Computed values

Compound & Space group & Case & Method & Remark & Result \\
\hline
(Ca, Zr)-codoped AlN in the rocksalt structure (8.33% and 8.33% of cation sites, respectively) & - & 0 GPa, Al₄₀Ca₄Zr₄N₄₈ quasirandom supercell, single configuration & DFT (PBEsol) & not checked against measurements & a 4.184 Å \\
zinc-blende GaP & F-43m & vacancy of Ga next to a vacancy of P, charge -3, spin 1/2, about Cs symmetry, nucleus: P with 4 Ga at 2.35 to 2.39 Å, 2.39 Å from the atom with the most spin, mean of 2 alike & r2SCAN on HSE06 geometries & the isotropic part lacks core polarization & isotropic hfcc a(³¹P) 130 MHz; ³¹P dipolar HFC A_dip (A∥ = A_iso + 2A_dip) 14.8 MHz \\
Ni1 Si1 & Pnma & Cu solute, chemical-potential range limited by precipitation of the pure elements or by vacancies forming spontaneously, without other compounds as competing phases & r2SCAN meta-GGA & this method missed its lab check & equilibrium activation energy Q for diffusion via Ni vacancies in the Ni-rich limit, measured from its lowest-energy site 5.66 eV; equilibrium Ea for Si-vacancy-assisted diffusion from the ground-state site, Ni-rich 1.96 eV; equilibrium Ea for Ni-vacancy-assisted diffusion from the ground-state site, Si-rich 3.42 eV; equilibrium activation energy Q for diffusion via Si vacancies in the Si-rich limit, measured from its lowest-energy site 3.50 eV \\
wurtzite AlN with Mg on 8.33% of the cation sites and Zr on 8.33% of the cation sites & - & (0001) film at 0% biaxial strain, one quasi-random Al40Mg4Zr4N48 cell, single domain & r2SCAN meta-GGA & not checked against measurements & elastic stiffness constant C11 352 GPa; elastic stiffness constant C12 139 GPa; elastic stiffness constant C13 114 GPa; elastic stiffness constant C33 304 GPa; elastic stiffness constant C44 108 GPa \\
methylated amorphous SiO₂ with 2.8 Si-CH₃/nm² and 1.4 OH/nm² (model of SiOCH) & - & reaction OctSH → C8H17S* + H* (by S-H scission, opening one of the surface's Si-O bonds; OctSH = 1-octanethiol), surface cell area 2.90 nm² & HSE06-D3(BJ)//r2SCAN+rVV10 & not checked against measurements; one patch of a glass that a learned potential made; the slab may have a lower form & reaction energy to the adsorbed products, relative to the separated reactants -0.75 eV \\
bond scission in CH₂C(C)CH₂* to give CH₂CC* and CH₂* on the N-terminated ε-TaN(101̄1) slab & - & - & rev-vdW-DF2 & this method missed its lab check & Ea from the adsorbed reactant 1.47 eV \\
single N-for-O substitution in an amorphous InGaZnO₄ model obtained by cooling at 270 K ps⁻¹ & - & EF = E_CBM, chemical potentials from ½N₂ and ½O₂, O site with bonds of 1.88 Å to Ga, 2.08 and 2.36 Å to In and 2.28 Å to Zn before substitution & HISS & a learned potential made the glass; not checked against measurements, and a related check on crystals missed; a single hole may be bound too weakly; one site in one model & E_form, charge state 0 4.76 eV \\
vapor-phase abstraction reaction of RhF₆ with hydrogen atoms producing RhF₅ and HF & - & - & ωB97M-V on a saddle from the learned potential OrbMol-v2 & not checked against measurements; DFT didn't confirm this saddle & transition-state electronic energy relative to the separated reactants (triplet path) 78.8 kJ/mol \\
monoclinic HfO₂ & - & Hf-site W (W_Hf), total magnetic moment 2 μB for q = -2 and 1 μB for q = -3, metastable configuration at q = -2 & r2SCAN meta-GGA & one charge is never the lowest (negative U); the same atoms are lower as another defect; one vibration describes it poorly; from an extrapolated curve; such values missed their lab check & Huang–Rhys factor on the q = -3 potential energy surface, starting from the q = -2 structure 90 \\
In1 P1 & - & P-site F (F_P) & DD-RSH-CAM & a lower state may be missing & E(+2/0) - E_VBM 0.69 eV; E_CBM - E(+2/0) 0.76 eV \\
Al & Fm-3m & cleavage through a sheet of Cr on Al sites in the (111) plane, 3.63 Cr per nm² or 1 per 4 primitive cells of the plane, neutral cell, cut between atomic planes 2.30 Å apart & RPBE on rescaled r2SCAN geometries & not checked against measurements & change in unrelaxed cleavage energy per Cr atom with respect to the pristine crystal 0.26 eV; critical stress σc for rigid cleavage, estimated at the r²SCAN peak-stress opening 12.1 GPa; relative change in peak traction compared with the pure crystal, estimated at the r2SCAN peak opening 12.3 % \\
free-standing (001) slab of polar orthorhombic (Pca21) ZrO₂ with 6 cation layers & - & polar axis [001], (1×2) slab, 2 OH⁻/H⁺ adsorbed on the positive/negative faces and 1 Zr-site Si per 53 Å² cell, dopants in the first cation layer of the negatively polarized face & one-shot HSE06 on r2SCAN+rVV10 orbitals and geometries & the same calculation in r2SCAN+rVV10 missed its lab check & segregation energy relative to the film center (negative = favorable) -2.054 eV per Si \\
Si–N scission reaction between F⁻ and a water-solvated silicon nitride cluster (Si(NH₂)F₂-NHSiH₃) & - & associative alternative to the lowest reaction path identified, at 1 M etchant with 3 more explicit waters & PBE0-D3(BJ)/SMD//B3LYP-D4 & this method missed its lab check; ωB97M-V's Si-N barriers are far below those from measured etch rates & Gibbs energy of activation at 25 °C taken as the largest increase from the reactants or any preceding minimum 62.9 kJ mol⁻¹ \\
the gas-phase dissociative ionization e⁻ + Te(CF3)Cl → TeCl + CF3⁺ + 2 e⁻ & - & - & ωB97M-V//ωB97X-D3(BJ) & not checked against measurements & reaction threshold energy from thermochemistry at 0 K 11.01 eV \\
bare Mo(110) & - & surface Mo atom (bonded to 10 Mo, and to N of the adsorbate; 0.2 Å above the adsorbate-free surface's top heavy atom; one of 2 alike) beside intact adsorbed Ti(NMe2)4, coverage 0.89 per nm² & r2SCAN on r2SCAN+rVV10 geometries & - & ground-state QTAIM charge of Mo 0.19 e; Bader charge on core-ionised Mo, counting the hole's positive charge -0.27 e \\
beta-Si₃N₄ & P6₃/m & interstitial H atom neighboring Si-site C (Hᵢ–C_Si), N↑ − N↓ equivalent to 0 μB at q = -1 and 1 μB at q = -2 & HISS & it has rearranged away from the named sites; one charge is never the lowest (negative U); one vibration describes it poorly; from an extrapolated curve; such barriers missed their lab check, and real ones can be far lower & classical electron capture barrier at charge -1 from the configuration coordinate diagram 0.41 eV; electron capture barrier from Marcus theory (initial charge state -1) 0.14 eV; Marcus barrier for hole capture in charge state -2 0.83 eV \\